Calculated properties

Compound & Space group & System & Theory & Remark & Result & measured \\
\hline
WAgCu(100) slab & I4mm & 10.9 Å film & HSE12 & - & computed bandgap energy 0.00 eV & - \\
Ag$_3$Al$_4$(11$\bar{2}$0) slab & R$\bar{3}$m & 4.4 Å film & PBEsol & doubtful: the cells may differ in a second way, such as a distortion that only some of them made, so their differences needn't come from the stated change & γ$_{surf}$ 1.08 J m-2 & - \\
CuZnBi & Cmcm & sheet, 1 layer & vdW-DF2 & - & density of states within about 0.2 eV of the Fermi energy 0.297 states/eV per atom & - \\
Ba$_2$CaS$_3$(100) slab & Immm & 8.6 Å film & LDA & - & computed minimum vertical band gap 2.299 eV & - \\
Cs$_2$PoCl$_2$Br$_4$ & I4/mmm & - & r²SCAN+SOC & doubtful: it includes the strain energy of another functional's geometry & formation energy per atom -1.44 eV/atom & - \\
W$_2$MoCrC$_4$ & P$\bar{6}$2m & - & vdW-DF2 & - & computed bandgap energy 0.00 eV & - \\
Sb4S3Se3 & Pmc21 & sheet, 2 layers & r²SCAN+D3(BJ) & doubtful & ionization energy 5.45 eV & - \\
Ba2Au4Ga3Sb & C222 & La substituting for Ba, 1 in 6 & PBEsol & - & density of states within about 0.4 eV of the Fermi energy 0.509 states/eV per atom & - \\
Ti$_2$ZnAl(110) slab & P4/mmm & 7.9 Å film & LDA & - & workfunction 3.67 eV & - \\
MnIr$_3$(11$\bar{2}$0) slab & P$\bar{6}$m2 & 8.0 Å film & r2SCAN & - & density of states within about 0.2 eV of the Fermi energy 0.981 states/eV per atom; spin polarisation in the vicinity of the Fermi level 4.28 %; max. atomic spin moment m$_s$ 3.870 μ_B & - \\
AlN & Fm-3m & Cl substituting for N, 3.7% Cl & MVS & - & net magnetic moment of the simulation cell (spin only) 1.997 μ_B; max. atomic spin moment m$_s$ 0.114 μ_B & - \\
strontium iron niobate (Sr$_2$FeNbO$_6$) & Fm$\bar{3}$m & - & r²SCAN+rVV10 & not the ground state & max. atomic spin moment m$_s$ 4.059 μ_B & - \\
alpha-tin & Fd$\bar{3}$m & Ti$_{Sn}$, 1 in 32 & r2SCAN & - & ΔE$_{sub}$ 1.65 eV & - \\
YTaN$_2$(10$\bar{1}$0) slab & R$\bar{3}$m & 4.6 Å film & r2SCAN & - & workfunction 3.47 eV & - \\
LaAl$_2$Si$_2$ & P$\bar{3}$m1 & Vac$_{La}^{0}$, 45-atom cell & PBEsol & - & density of states within about 0.4 eV of the Fermi energy 0.306 states/eV per atom & - \\
In$_6$GaN$_7$ & Imm2 & Ga$_{i}^{0}$, 28-atom cell, from the pure elements & SCAN+rVV10 & doubtful: it includes the strain energy of another functional's geometry & E$_{form}$ 4.28 eV & - \\
CoPt$_2$Ni$_3$(010) slab & Cm & 3.9 Å film & EAM (force field) & - & γ$_{surf}$ 2.62 J m-2 & - \\
LiNbO3-type zinc metastannate & - & Mn$_{Sn}$, 1 in 8 & HSE06 & - & computed widest gap in the density of states around E$_F$ 3.470 eV; computed occupied-unoccupied gap 3.470 eV; net magnetic moment of the simulation cell (spin only) 3 μ_B; max. atomic spin moment m$_s$ 2.836 μ_B & undoped ZnSnO3 (R3c): band gap 3.4 eV \\
monoclinic ordered Al0.5In0.5Br3 & C2 & - & HSE06+D3 & - & theoretical density 4.222 g cm⁻³; mean nearest-neighbour (NN) spacing 2.528 Å; mean nearest-neighbour (NN) distance of indium for a coordination number of 6 2.680 Å; mean nearest-neighbour (NN) distance of aluminum for a coordination number of 6 2.508 Å & - \\
CoPt$_4$(10$\bar{1}$1) slab & R$\bar{3}$m & 4.7 Å film & r2SCAN & - & net spin moment 0.61 μB per atom & - \\
InAl$_3$P$_4$ & Cm & - & GW (G0W0 from PBEsol) & - & computed minimum vertical band gap 2.371 eV & - \\
Y2Ni2Sn & Immm & - & HSE12 & - & density of states within about 0.2 eV of the Fermi energy 0.368 states/eV per atom & - \\
WNi$_2$(10$\bar{1}$0) slab & P6/mmm & 7.0 Å film & PBEsol & - & mean nearest-neighbour (NN) spacing 2.379 Å; vertical distance between the film's topmost and bottommost nuclei 5.803 Å; shortest interatomic distance 2.303 Å & - \\
BaCo$_2$N$_2$ & I4/mcm & O$_{N}$, 1 in 12 & PBEsol & - & density of states within about 0.4 eV of the Fermi energy 0.353 states/eV per atom & - \\
K$_3$HfTa$_2$O$_9$ & P$\bar{3}$m1 & C$_{i}^{0}$, 45-atom cell & r2SCAN & doubtful: the average over energy may be far from the value at the Fermi level itself, and can even change the other way & density of states within about 0.4 eV of the Fermi energy 0.061 states/eV per atom & - \\
Ir$_4$CoAl$_5$ & P4/mmm & - & r2SCAN & - & min. optical phonon freq. at Γ (imag. as negative) 67.85 cm⁻¹ & - \\
HgZnTe$_2$ & Pmn2$_1$ & - & HISS+SOC & - & computed minimum vertical band gap 0.887 eV & - \\
Sr$_2$SnSb$_2$(100) slab & P4/mbm & 8.2 Å film & HSEsol+SOC & - & computed bandgap energy 0.00 eV & - \\
HgGeS & Pmn21 & - & BEEF-vdW & doubtful: it relaxed to a cell whose proportions differ from the given one's by over 8% & volume per atom 29.8 Å3/atom & - \\
wurtzite-stannite MgCu$_2$SiS$_4$ & - & Sr$_{Mg}$, 1 in 4 & r2SCAN & - & unit cell dimension a 7.766 Å; b lattice parameter 6.349 Å; unit cell dimension c 6.182 Å; average distance from the dopant site to its 4 nearest neighbors 2.852 Å; change in cell volume per atom 2.506 % & - \\
europium(II) hydride (EuH$_2$) & Pnma & (001) facet, 6.9 Å film & BEEF-vdW & doubtful: it includes the strain energy of another functional's geometry & γ$_{surf}$ 0.75 J m-2 & - \\
Y2RuAgC & P4/mmm & N substituting for C, 1 in 6 & HSEsol & - & density of states within about 0.4 eV of the Fermi energy 0.341 states/eV per atom & - \\